A neutral missing magnesium atom (v_Mg) in rhombohedral AlAu4MgSc2 [R-3m, No. 166] (simulation box of 32 atoms) was studied in r²SCAN, where its mean outward shift of the defect site's first shell of neighbours equals 0.041 Å and its largest shift of a host atom equals 0.073 Å.

A neutral missing niobium atom (v_Nb) (14-fold site) in monoclinic CNb6P2 [C2/m, No. 12] (simulation box of 27 atoms) was studied in HSEsol, where its density of states within about 0.4 eV of the Fermi level equals 0.375 states/eV per atom.

Within WC, hafnium on the strontium site (Hf_Sr) (site 1 of 2) in rhombohedral BaCuSr2 [R3m, No. 160] (1/14 substitution) (remark: doubtful: it includes the strain energy of another functional's geometry) is found to have a substitution energy of 0.85 eV.

The (010) face of monoclinic CuNiZr2 [P2_1/m, No. 11] (4.1 Å thin film) was studied in GGA-PBEsol, where its density of states within about 0.2 eV of the Fermi level equals 0.855 states/eV per atom.